Rb2LiRhH6 (P-3m1) | r2SCAN+rVV10 | V/N 14.6 Å³ per atom
KPaF6 (Fm-3m) | DFT-PBEsol | magnetic moment 0.00 μB per atom